Calculated properties

At the r2SCAN level, Hf₃GeP₂ [Immm] shows a formation energy from the elements of -1.15 eV per atom.